Simulation summary

| compound | symmetry | system | theory | remark | formation energy [eV atom⁻¹] |
|---|---|---|---|---|---|
| Ti2PtAl3 | Cmmm | - | DFT-LDA | doubtful: it includes the strain energy of another functional's geometry | -0.68 |
| 1T-tantalum carbosulfide | - | atomically thin sheet, 1 layer | r2SCAN+D3(BJ) | - | -1.08 |
| GdCuIn | P-62m | - | DFT (PBEsol) | - | -0.44 |
| cesium rubidium manganese bromide CsRbMn₂Br₆ | P6̄m2, hexagonal | - | HSE06 hybrid DFT | not the ground state | -1.64 |